Q: What does harmonic transition-state theory on rev-vdW-DF2 give for the decomposition of Al(CH3)2Cl* to Al(CH3)2* + Cl* over aluminum-terminated Al3Ta(110) with preadsorbed bromine (7.2 atoms/nm²) (slab area 1.4 × 10⁻¹⁴ cm² per cell) (remark: this method missed its lab check on clean surfaces' barriers; the layer has a lower arrangement that the search missed; the surface itself rearranges; counts from the reactant's rearranged layer; may include a further rebuilding of the surface; any barrier to entering the layer is left out; may be too fast, as any rise to the separated fragments isn't counted)?
A: The log₁₀ of the reaction probability per gas-surface collision at 300 °C, without blocking by the layer is -5.7.